First-principles data

vdW-DF3-opt1 run on CaLaGaSi (space group Amm2) finished: theoretical energy band gap = 0.00 eV
HSE06 run on Cs2PdF6 (space group Fm-3m), with the lattice vectors of Fr2PdF6 finished: theoretical energy band gap = 4.70 eV
LDA run on ordered SnS1.5Se0.25Te0.25 (space group R3m) finished: theoretical energy band gap = 0.26 eV
r²SCAN run on β-stannous sulfide, (010) biaxial strain, ε = -1% finished: theoretical energy band gap = 0.25 eV; vs experiment: unstrained SnS (orthorhombic, Pnma): band gap 1.08 eV (single crystal, 300 K, indirect, optical absorption)
PBEsol run on magnesium titanium trioxide (MgTiO3) (space group R32), R32 site ordering, fraction of unlike pairs = 75% finished: theoretical energy band gap = 2.76 eV; vs experiment: MgTiO3 (geikielite, R-3): band gap 3.7 eV
PBEsol run on Pb2AlNbO6 (space group Fm-3m), on the lattice of Ba2AlNbO6 finished: theoretical energy band gap = 2.56 eV
HSE06 run on Mn3Pt5 (space group P2/m), (001) biaxial strain, ε = -0.5% finished: theoretical energy band gap = 0.00 eV
MS1 run on In5N2Sb3 (space group Imm2), uniaxial strain ∥ [010]: -0.8% finished: theoretical energy band gap = 0.00 eV
B1WC run on AuAgS4 (space group P2/c), (001) biaxial strain, ε = +3% finished: theoretical energy band gap = 1.34 eV
SCAN run on Tl2AsGeH (space group P2_1/m) finished: theoretical energy band gap = 0.00 eV
HSE06 run on CoPtCuAl6 (space group P4mm) finished: theoretical energy band gap = 0.00 eV
DD-r2SCANH run on SiH2F2 (space group C2/c) finished: theoretical energy band gap = 10.85 eV
r²SCAN run on nickel monosilicide (NiSi) (space group Pmmn), +3.6% [010]/[100] shear strain finished: theoretical energy band gap = 0.00 eV; vs experiment: unstrained NiSi (Pnma): band gap 0 eV (metallic, no gap)
MS-PBEl run on TiRu5Al4 (space group P4/mmm), at 5 GPa finished: theoretical energy band gap = 0.00 eV
HSE06 run on La4AgZn2Al (space group C2/m), C2/m-type ordering finished: theoretical energy band gap = 0.00 eV
MVS run on RaCaScPO6 (space group F-43m), with the lattice vectors of RaCaScSbO6 finished: theoretical energy band gap = 3.32 eV